DFT results

DFT (r2SCAN) run on amorphous InZnO_x (In/Zn = 1/2), O atom (bonded to 2 In and 2 Zn; 3.89 Å from the defect) at an O vacancy holding one H (charge +1; as H on metal; the missing O was bonded to 1 In and 3 Zn; nearest metals Zn at 1.7 Å, In at 1.9 Å, Zn at 2.2 Å, Zn at 2.7 Å and In at 3.3 Å) (remark: not checked against measurements; a learned potential made the glass; without the cell's charged background, about 0.2 eV higher per unit of positive charge; with the core hole its sign may differ) finished: O 1s XPS binding energy shift (initial-state approximation) referenced to the mean of all O sites in the defect-free film = 0.23 eV, initial-state oxygen 1s core-electron binding energy minus that of the same atom without the defect = 0.12 eV
DFT (r2SCAN) run on amorphous InGaO_x (In/Ga = 1/2), O atom (bonded to 3 In; to 3 In and 1 Ga without the defect; 2.27 Å from the defect) at an O vacancy (charge 0; the missing O was bonded to 3 In and 1 Ga; nearest metals Ga at 1.8 Å, In at 2.0 Å, In at 2.0 Å, In at 2.8 Å and In at 3.6 Å) (remark: not checked against measurements; a learned potential made the glass; with the core hole its sign may differ) finished: O 1s XPS binding energy shift (initial-state approximation) referenced to the mean of all O sites in the defect-free film = -0.10 eV, initial-state oxygen 1s core-electron binding energy minus that of the same atom without the defect = 0.17 eV
DFT (r2SCAN) run on amorphous In-Ga-Zn oxide (In:Ga:Zn = 10:1:1), O atom (bonded to 2 In and 1 Ga; 3.33 Å from the defect) at an O vacancy (charge 0; the missing O was bonded to 2 In and 1 Ga; nearest metals In at 1.7 Å, Ga at 1.8 Å, In at 2.6 Å, Zn at 3.7 Å and Ga at 3.8 Å) (remark: not checked against measurements; a learned potential made the glass; with the core hole its sign may differ) finished: O 1s XPS binding energy shift (initial-state approximation) referenced to the mean of all O sites in the defect-free film = 0.19 eV, initial-state oxygen 1s core-electron binding energy minus that of the same atom without the defect = 0.11 eV
DFT (r2SCAN) run on amorphous GaZnO_x (Ga/Zn = 2/1), O atom (bonded to 2 Ga and 1 Zn; to 2 Ga and 2 Zn without the defect; 2.88 Å from the defect) at an O vacancy holding one H (charge -1; as H on metal; the missing O was bonded to 2 Ga and 1 Zn; nearest metals Ga at 1.4 Å, Zn at 1.8 Å, Ga at 2.2 Å, Ga at 3.1 Å and Ga at 3.2 Å) (remark: not checked against measurements; a learned potential made the glass; metals trap two of the electrons; without the cell's charged background, about 0.2 eV higher per unit of positive charge; with the core hole its sign may differ) finished: O 1s XPS binding energy shift (initial-state approximation) referenced to the mean of all O sites in the defect-free film = -0.47 eV, initial-state oxygen 1s core-electron binding energy minus that of the same atom without the defect = -0.04 eV
DFT (r2SCAN) run on amorphous multicomponent oxide with In, Ga and Zn cations in a mole ratio of 4:1:1, O atom (bonded to 2 In, 1 Ga and 1 Zn; 2.45 Å from the defect) at an O vacancy (charge +2; the missing O was bonded to 4 In; nearest metals In at 2.0 Å, In at 2.6 Å, In at 2.6 Å, In at 2.7 Å and In at 3.6 Å) (remark: not checked against measurements; a learned potential made the glass; includes a lasting rearrangement of the glass; without the cell's charged background, about 0.2 eV higher per unit of positive charge; with the core hole its sign may differ) finished: O 1s XPS binding energy shift (initial-state approximation) referenced to the mean of all O sites in the defect-free film = 0.34 eV, initial-state oxygen 1s core-electron binding energy minus that of the same atom without the defect = 0.41 eV
DFT (r2SCAN) run on amorphous InGaO_x (In/Ga = 1/1), O atom (bonded to 2 In and 2 Ga; to 1 In and 2 Ga without the defect; 3.20 Å from the defect) at an O vacancy (charge +2; the missing O was bonded to 1 In and 2 Ga; nearest metals Ga at 1.9 Å, Ga at 2.1 Å, In at 2.4 Å, In at 3.4 Å and In at 3.6 Å) (remark: not checked against measurements; a learned potential made the glass; without the cell's charged background, about 0.2 eV higher per unit of positive charge; with the core hole its sign may differ) finished: O 1s XPS binding energy shift (initial-state approximation) referenced to the mean of all O sites in the defect-free film = 0.49 eV, initial-state oxygen 1s core-electron binding energy minus that of the same atom without the defect = 0.47 eV
DFT (r2SCAN) run on amorphous InZnO_x (In/Zn = 2/1), O atom (of a hydroxyl; neighbours In at 2.21 Å (which has 6 O), In at 2.23 Å (5 O); H at 0.986 Å; 0.99 Å from the defect) at an O vacancy holding two H (charge +2; as one H on metal and a hydroxyl; the missing O was bonded to 4 In; nearest metals In at 1.9 Å, In at 2.0 Å, In at 2.4 Å, In at 2.6 Å and In at 3.3 Å) (remark: not checked against measurements; a learned potential made the glass; includes a lasting rearrangement of the glass; without the cell's charged background, about 0.2 eV higher per unit of positive charge; with the core hole its sign may differ) finished: O 1s XPS binding energy shift (initial-state approximation) referenced to the mean of all O sites in the defect-free film = 0.67 eV, initial-state oxygen 1s core-electron binding energy minus that of the same atom without the defect = 1.37 eV
DFT (r2SCAN) run on amorphous GaZnO_x (Ga/Zn = 1/5), O atom (bonded to 4 Zn; 3.10 Å from the defect) at interstitial H (charge +1; as a hydroxyl; nearest metals Zn at 2.4 Å, Ga at 2.5 Å, Zn at 2.6 Å, Ga at 2.6 Å and Zn at 2.8 Å) (remark: not checked against measurements; a learned potential made the glass; without the cell's charged background, about 0.2 eV higher per unit of positive charge; with the core hole its sign may differ) finished: O 1s XPS binding energy shift (initial-state approximation) referenced to the mean of all O sites in the defect-free film = 0.35 eV, initial-state oxygen 1s core-electron binding energy minus that of the same atom without the defect = 0.12 eV